Computed values

crystal & space group & theory & total magnetic moment per atom [Bohr magnetons per atom] \\
\hline
W₂TiO₆ & P4₂/mnm, #136 & r²SCAN+U & 0.00 \\
ZrVGe2 & Cmmm & r2SCAN & 0.00 \\
Bi₃Cu₃Ni₂ & Cmcm, #63 & r²SCAN+rVV10 & 0.00 \\
V₃TaAl₆O₁₆ & P1̄, #2 & HSE06 & 0.00 \\